{"formula": "5-atom Re nucleus on a Rh(111) substrate", "case": "most stable isomer lying flat on the surface", "xc": "PBEsol", "shortest Re-Re distance in the cluster [Å]": 2.43, "nearest-neighbor distance to a surface Rh atom [Å]": 2.46, "net atomic charge summed over the cluster, Bader method [e]": 1.11, "net Hirshfeld spin moment of the cluster [μB]": 0.0, "adhesion energy relative to the free cluster frozen in its supported geometry (positive = bound) [eV]": 18.52}